Simulation summary

Crystal & Symmetry & Method & Reflectance at a wavelength of 450 nm [%] & Reflectance at a wavelength of 550 nm [%] & Reflectance at a wavelength of 633 nm [%] & Reflectance at a wavelength of 650 nm [%] \\
\hline
TiNbPt2 & P4/mmm & DFT (r2SCAN) & 53 & 59 & 64 & 64 \\
Y4Ni3Al16 & P4/mmm & DFT (r2SCAN) & 57 & 57 & 55 & 56 \\
Au4Ga2Sn & R-3m & DFT (r2SCAN) & 79 & 76 & 78 & 78 \\
MnPdAl2 & P4/mmm & DFT (r2SCAN) & 43 & 40 & 38 & 41 \\
YSc2Au4Zn & R-3m & DFT (r2SCAN) & 43 & 57 & 68 & 69 \\
Ti3IrSe6 & R-3 & DFT (r2SCAN) & 37 & 36 & 38 & 40 \\
BaCaPt2Ga4 & Amm2 & DFT (r2SCAN) & 45 & 52 & 58 & 59 \\
CaNi2Si2 & I4/mmm & DFT (r2SCAN) & 37 & 41 & 51 & 53 \\